At the rVV10 level, Ti3S5Se (R3) (remark: without LO-TO splitting) shows a highest Γ-point phonon frequency of 342 cm^-1.
At the PBEsol level, Mg2Y3Ag (P4/mmm, tetragonal) shows a density of states within about 0.2 eV of the Fermi energy of 1.044 states/eV per atom, a VRH shear modulus G of 24.55 GPa, a Young's modulus (Voigt–Reuss–Hill average) of 63.47 GPa, an elastic tensor component C11 of 73.00 GPa, an elastic tensor component C12 of 45.74 GPa and an elastic tensor component C13 of 41.00 GPa.
At the vdW-DF-cx level, Sc2IrAg (Fm-3m) (remark: doubtful: it includes the strain energy of another functional's geometry) shows a ΔEf of -0.70 eV per atom.
At the PET-OMAD-S (machine-learned potential) level, SrAl2Bi2 (P63/mmc, hexagonal) shows a K0 of 38 GPa.